Calculated properties

Formula & Space group & Method & Magnetic moment per atom [μ_B/atom] \\
\hline
MnVCo4Sn6 & Immm & r2SCAN & 0.83 \\